First-principles data

crystal	symmetry	case	method	theoretical Eg (direct) [eV]
RbLiO	P63/mmc, #194	-	HSEsol	4.159
Cs2SnBrClI4	I4mm, #107	+3% isotropic strain within the (001) plane	r2SCAN	1.009
InGaAsSb	P3m1, #156	-	B3LYP	0.530
ScAlNb2O8	Cm	-	HSE06	5.263
CsRbSnI6	F-43m, #216	-	HSE06	0.700
barium disulfide	Cmmm, #65	-	r2SCAN	1.778
perovskite-type RbNbO3	Amm2	+2.4% uniaxial strain along [001]	GW (G₀W₀@PBE)	4.731
Si2GeO6	C2, #5	-	HSE06	6.880
GaAlAsP	Pmm2, #25	P = 4.5 GPa	B3LYP	2.735
InAlPSb	Pmm2, #25	+1.5% strain applied along the [100] axis	HSE06@PBE	0.954
zirconium dibromide	-	isolated sheet	HSE06	1.195
Y2ScInN4	R3m, #160	under biaxial strain of -4.5% in the (0001) plane, other dimensions fixed	PBE	1.187
ordered Si0.75Ge0.25O2	C2, #5	+1.12% shear, axes [010] and [001]	PBE0@PBE	7.513
hafnium silicate	F-43m, #216	-3.6% strain applied along the [111] axis	HSE06@PBE	6.355
ordered In1.5Ga0.5O3	R3, #146	under biaxial strain of -3% in the (0001) plane, other dimensions fixed	HSE06@PBE	3.117
Pb2ZrSnO6	P4mm, #99	-	PBEsol	2.594
ordered Hf0.25Ti0.75O2	C2/m, #12	+2% isotropic strain within the (100) plane	GFN1-xTB (tight binding)	1.352
GeSb2Se2Te2	-	sheet, +3.6% biaxial strain in its plane	HSEsol	0.666
PZT 50/50	Pmm2, #25	-	LDA	2.304
Ge6SSe2Te3	C2/m, #12	-	vdW-DF-cx	0.304
K2BaSi4	Ima2, #46	+2.4% strain along [010], no Poisson relaxation	PBE	1.364
NaNbN2	R-3m, #166	-	GW (G₀W₀@PBE)	2.018
NaGaF4	R-3m, #166	-	GW (G₀W₀@PBE)	8.806
RbLuSe2	R-3m	+1.5% uniaxial strain along [0001]	HSE06	3.375